DFT results

Within rVV10, the Br_Se defect (site 7 of 7) in HfZr4Se7Te3 [P3m1] (1 in every 21 substituted) is found to have a density of electronic states g(E) within roughly 0.4 eV on either side of the Fermi level of 0.324 states/eV per atom.

The (10-10) surface of LaScNiP2 [P63mc] (13.8 Å film) was studied in GGA-PBEsol, where its surface energy equals 1.92 J/m².

Within r2SCAN+D3(BJ), the Se_I defect (site 1 of 2) in S4O15I2 [P1] (16.7% Se doping) (remark: doubtful: two programs disagree under rVV10) is found to have a max. atomic spin moment ms of 0.263 μ_B.

Within r²SCAN, the In_Ge defect (next to 3 Ge and 1 Sn) in Sn3Ge2 [Cm] (1 in every 12 substituted) is found to have a length of lattice vector a of 14.68 Å, a cell parameter along the b axis of 4.391 Å, a c of 10.80 Å, an average distance from the impurity site to the 4 nearest atoms of 2.696 Å and a change in cell volume per atom of 1.222 %.

the (010) magnesium orthogermanate surface [Pbam] (film 9.0 angstroms in thickness) was studied in HISS, where its EA equals 2.22 eV.

The V_Co⁰ defect (next to 6 Co, 3 Ni and 3 Pd) in Co3PdNi2 [P-6m2] (54-atom supercell, referenced to the pure elements) was studied in MACE-MPA-0 (machine-learned potential), where its E_form equals 1.37 eV.

The V_P⁰ defect (site 2 of 2) in beta-KP2SbSe6 [P21] (40-site supercell) was studied in LDA (remark: doubtful), where its calculated largest eigenvalue gap in the neighborhood of the Fermi level equals 0.841 eV.

Within r2SCAN+rVV10, the Mn_Ge defect in alpha-quartz germania [P3121] (1 in every 9 substituted) is found to have a substitutional energy of 1.05 eV.

Within HISS+SOC, ZrIrSi [Pnma] is found to have a density of electronic states g(E) within roughly 0.4 eV on either side of the Fermi level of 0.407 states/eV per atom.

The V_S⁰ defect (site 2 of 2) in SnSSe [R3m] (24-site supercell) was studied in r²SCAN, where its mean outward relaxation of the nearest neighbours around the defect equals 0.056 Å and its largest displacement of a host atom equals 0.532 Å.

The V_C⁰ defect in Lu5Ge3C [P63/mcm] (36-atom supercell, referenced to the pure elements) was studied in GGA-PBEsol, where its E_form equals -0.53 eV.

Within GGA-PBEsol, CaPtSiGe2 [I4mm] is found to have an atomic volume of 18.8 Å³/atom.

Within GGA-PBEsol, the (100) Cs2MoOBr5 surface [I4mm] (film 7.5 angstroms in thickness) is found to have a max. atomic spin moment ms of 0.434 μ_B.

Within WC, the (001) HfCo4Ge6 surface [I-42m] (film 12.8 angstroms in thickness) is found to have a work function of 4.87 eV.

Within r2SCAN-L, SrCuAs [P-6m2] is found to have a density of electronic states g(E) within roughly 0.2 eV on either side of the Fermi level of 0.206 states/eV per atom and a Fermi-surface average of vF of 3.257 10⁵ m/s.

Within optPBE-vdW, the Li_Al defect in chalcopyrite silver aluminium selenide (1 in every 8 substituted) is found to have a substitutional energy of 1.55 eV.

The Al_Si defect in CeMo2CSi2 [P4/mmm] (1 in every 8 substituted) was studied in optB86b-vdW, where its density of electronic states g(E) within roughly 0.4 eV on either side of the Fermi level equals 1.457 states/eV per atom.

Within EAM (force field), FeCo2 [P-3m1] is found to have an atomic volume of 11.3 Å³/atom.

Within GGA-PBEsol, the Ni_Co defect in Hf2CoGe2 [Cmmm] (1 in every 6 substituted) is found to have a density of electronic states g(E) within roughly 0.4 eV on either side of the Fermi level of 0.465 states/eV per atom.

Within HSE, Ba3MgGe2 [Ibam] is found to have a CBM effective mass of 0.28 m₀.

the (100) CaMnRhP2 surface [I-4m2] (film 7.9 angstroms in thickness) was studied in GGA-PBEsol (remark: doubtful), where its work function equals 3.99 eV.

Within GGA-PBEsol, the Ar_i⁰ defect in YAlSi [I41md] (30-site supercell) is found to have a density of electronic states g(E) within roughly 0.4 eV on either side of the Fermi level of 0.332 states/eV per atom.

The Ga_Zn defect in BeZnS2 [I-42d] (1 in every 8 substituted) was studied in GGA-PBEsol (remark: doubtful), where its net spin magnetization integrated over the cell equals 0.108 μ_B and its max. atomic spin moment ms equals 0.034 μ_B.

the (10-11) ditantalum nitride surface [P-31m] (film 10.0 angstroms in thickness) was studied in r²SCAN, where its surface energy equals 3.06 J/m².